{"formula": "amorphous In-Ga-O with In:Ga = 3:1", "case": "Ga atom (bonded to 5 O at 1.85 to 2.08 Å), defect-free, melt-quenched sample 3", "xc": "LAK on r2SCAN geometries", "remark": "such values missed their lab check; a learned potential made the glass", "gallium-71 quadrupolar coupling C_Q [MHz]": -6.8}
{"formula": "am-Ga2O3", "case": "Ga atom (bonded to 5 O; 2.52 Å from the defect) at an O vacancy holding two H (charge +2; as one H on metal and a hydroxyl; the missing O was bonded to 3 Ga; nearest metals Ga at 1.8 Å, Ga at 1.9 Å, Ga at 2.2 Å, Ga at 2.8 Å and Ga at 2.9 Å)", "xc": "DFT (r2SCAN)", "remark": "such values missed their lab check; a learned potential made the glass", "gallium-71 quadrupolar coupling C_Q [MHz]": 10.5, "η_Q": 0.61}
{"formula": "reduced-density amorphous InGaZnO4 (ρ = 5.53 g cm⁻³)", "case": "Ga atom (bonded to 4 O at 1.81 to 1.86 Å), defect-free, melt-quenched sample 7", "xc": "r2SCAN with semicore states", "remark": "such values missed their lab check; a learned potential made the glass", "gallium-71 quadrupolar coupling C_Q [MHz]": 13.0}
{"formula": "amorphous Ga-Zn-O with Ga:Zn = 5:1", "case": "Ga atom (bonded to 4 O at 1.81 to 1.86 Å), defect-free, melt-quenched sample 2", "xc": "HSE06 on r2SCAN geometries", "remark": "such values missed their lab check; a learned potential made the glass", "gallium-71 quadrupolar coupling C_Q [MHz]": -17.4}
{"formula": "amorphous mixed oxide of indium, gallium and zinc in the atomic proportions 2:2:1", "case": "Ga atom (bonded to 5 O; 2.91 Å from the defect) at interstitial H (charge -1; as a hydroxyl; nearest metals Ga at 2.4 Å, Zn at 2.6 Å, Zn at 2.6 Å, In at 2.8 Å and Ga at 2.9 Å)", "xc": "LAK on r2SCAN geometries", "remark": "such values missed their lab check; a learned potential made the glass; it may ionize in a larger cell; metals trap two of the electrons, and in HSE06 such forms are almost never as stable as charge +1", "gallium-71 quadrupolar coupling C_Q [MHz]": -10.0}
{"formula": "amorphous mixed oxide of indium, gallium and zinc in the atomic proportions 3:2:1", "case": "Ga atom (bonded to 4 O; 2.75 Å from the defect) at interstitial H (charge -1; as H on metal; nearest metals In at 1.9 Å, In at 2.0 Å, Ga at 2.8 Å, Ga at 3.0 Å and In at 3.5 Å)", "xc": "HSE06 on r2SCAN geometries", "remark": "such values missed their lab check; a learned potential made the glass; the structure isn't a minimum in HSE06; usually not the lowest form at this charge", "gallium-71 quadrupolar coupling C_Q [MHz]": 22.7}
{"formula": "amorphous mixed oxide of indium, gallium and zinc in the atomic proportions 1:1:4", "case": "Ga atom (bonded to 4 O; 3.38 Å from the defect) at an O vacancy holding one H (charge -1; as H on metal; the missing O was bonded to 2 Ga and 1 Zn; nearest metals Ga at 1.8 Å, Zn at 1.9 Å, Ga at 2.7 Å, Ga at 3.1 Å and Ga at 3.4 Å)", "xc": "DFT (r2SCAN)", "remark": "such values missed their lab check; a learned potential made the glass; it may ionize in a larger cell; metals trap two of the electrons, and in HSE06 such forms are almost never as stable as charge +1", "gallium-71 quadrupolar coupling C_Q [MHz]": 31.0, "η_Q": 0.30}
{"formula": "amorphous mixed oxide of indium, gallium and zinc in the atomic proportions 2:1:1", "case": "Ga atom (neighbours O at 1.82, 1.83 and 1.90 Å; H at 1.59 Å; nearest metal Ga at 3.07 Å; 1.59 Å from the defect) at an O vacancy holding one H (charge -1; as H on metal; the missing O was bonded to 2 In and 1 Ga; nearest metals In at 1.9 Å, Ga at 2.1 Å, In at 2.3 Å, Zn at 2.7 Å and Zn at 3.2 Å)", "xc": "LAK on r2SCAN geometries", "remark": "such values missed their lab check; a learned potential made the glass; it may ionize in a larger cell; metals trap two of the electrons, and in HSE06 such forms are almost never as stable as charge +1; the sign means little, as η is near 1", "gallium-71 quadrupolar coupling C_Q [MHz]": 14.9, "η_Q": 0.91}
{"formula": "amorphous Ga-Zn-O with Ga:Zn = 1:1", "case": "Ga atom (bonded to 4 O at 1.79 to 1.89 Å), defect-free, melt-quenched sample 1", "xc": "HSE06 on r2SCAN geometries", "remark": "such values missed their lab check; a learned potential made the glass; the sign means little, as η is near 1", "gallium-71 quadrupolar coupling C_Q [MHz]": -20.2}
{"formula": "amorphous mixed oxide of indium, gallium and zinc in the atomic proportions 1:3:2", "case": "Ga atom (bonded to 4 O at 1.80 to 1.89 Å) (the highest in coupling of 4 such), defect-free, melt-quenched sample 4", "xc": "DFT (r2SCAN)", "remark": "such values missed their lab check; a learned potential made the glass", "gallium-71 quadrupolar coupling C_Q [MHz]": -11.9, "η_Q": 0.86}
{"formula": "amorphous In-Ga-Zn oxide (In:Ga:Zn = 1:2:1)", "case": "Ga atom (bonded to 4 O at 1.84 to 1.88 Å), defect-free, quenched sample 1", "xc": "r2SCAN with semicore states", "remark": "such values missed their lab check; a learned potential made the glass", "gallium-71 quadrupolar coupling C_Q [MHz]": 14.1}
{"formula": "amorphous mixed oxide of indium, gallium and zinc in the atomic proportions 4:1:1", "case": "Ga atom (bonded to 4 O and 1 H; to 5 O without the defect; 1.93 Å from the defect) at an O vacancy holding one H (charge +1; as H on metal; the missing O was bonded to 2 In and 2 Ga; nearest metals Ga at 1.8 Å, Ga at 2.0 Å, In at 2.3 Å, In at 2.4 Å and Ga at 3.4 Å)", "xc": "DFT (r2SCAN)", "remark": "such values missed their lab check; a learned potential made the glass", "gallium-71 quadrupolar coupling C_Q [MHz]": 37.2, "η_Q": 0.15}
{"formula": "amorphous mixed oxide of indium, gallium and zinc in the atomic proportions 1:4:1", "case": "Ga atom (bonded to 5 O at 1.87 to 2.09 Å), defect-free, melt-quenched sample 2", "xc": "LAK on r2SCAN geometries", "remark": "such values missed their lab check; a learned potential made the glass", "gallium-71 quadrupolar coupling C_Q [MHz]": 17.2}
{"formula": "amorphous In-Ga-O with In:Ga = 1:1", "case": "Ga atom (bonded to 5 O; 3.81 Å from the defect) at an O vacancy holding one H (charge +1; as H on metal; the missing O was bonded to 1 In and 2 Ga; nearest metals Ga at 1.8 Å, In at 2.0 Å, Ga at 2.7 Å, Ga at 3.0 Å and In at 3.2 Å)", "xc": "LAK on r2SCAN geometries", "remark": "such values missed their lab check; a learned potential made the glass", "gallium-71 quadrupolar coupling C_Q [MHz]": -15.5}
{"formula": "amorphous In-Ga-O with In:Ga = 1:5", "case": "Ga atom (bonded to 5 O; 3.71 Å from the defect) at an O vacancy holding two H (charge 0; as two H on metals; the missing O was bonded to 3 Ga; nearest metals Ga at 2.0 Å, Ga at 2.0 Å, Ga at 2.5 Å, Ga at 3.2 Å and Ga at 3.6 Å)", "xc": "LAK on r2SCAN geometries", "remark": "such values missed their lab check; a learned potential made the glass", "gallium-71 quadrupolar coupling C_Q [MHz]": -22.2}
{"formula": "amorphous In-Ga-Zn oxide (In:Ga:Zn = 1:1:2)", "case": "Ga atom (bonded to 4 O; 3.70 Å from the defect) at an O vacancy holding one H (charge +1; as H on metal; the missing O was bonded to 2 Ga and 1 Zn; nearest metals Ga at 1.8 Å, Ga at 2.1 Å, Ga at 3.2 Å, Zn at 3.4 Å and Zn at 3.4 Å)", "xc": "DFT (r2SCAN)", "remark": "such values missed their lab check; a learned potential made the glass; includes a lasting rearrangement of the glass", "gallium-71 quadrupolar coupling C_Q [MHz]": 10.0, "η_Q": 0.52}
{"formula": "amorphous In-Ga-Zn oxide (In:Ga:Zn = 1:3:6)", "case": "Ga atom (bonded to 4 O; 2.81 Å from the defect) at an O vacancy (charge +2; the missing O was bonded to 1 In, 2 Ga and 1 Zn; nearest metals Zn at 2.3 Å, In at 2.6 Å, Ga at 2.8 Å, Ga at 2.9 Å and Ga at 3.1 Å)", "xc": "HSE06 on r2SCAN geometries", "remark": "such values missed their lab check; a learned potential made the glass", "gallium-71 quadrupolar coupling C_Q [MHz]": 25.6}
{"formula": "amorphous In-Ga-Zn oxide (In:Ga:Zn = 2:3:1)", "case": "Ga atom (bonded to 4 O; to 5 O without the defect; 3.57 Å from the defect) at interstitial H (charge -1; as H on metal; nearest metals Ga at 1.5 Å, Ga at 1.9 Å, Ga at 3.1 Å, Ga at 3.6 Å and In at 3.8 Å)", "xc": "HSE06 on r2SCAN geometries", "remark": "such values missed their lab check; a learned potential made the glass; usually not the lowest form at this charge; includes a lasting rearrangement of the glass", "gallium-71 quadrupolar coupling C_Q [MHz]": -27.2}